Calculated properties

According to DD-PBE0 + transition-state theory with r2SCAN prefactors, oxygen vacancy in amorphous In–Ga–Zn–O (In:Ga:Zn = 4:1:1) (174-atom model no. 5) (remark: a learned potential made the glass; not checked against measurements; a lower path may be missing) has a log10 of the frequency factor D_0 for diffusion in cm²/s, charge +2, 100–400 °C of -0.7.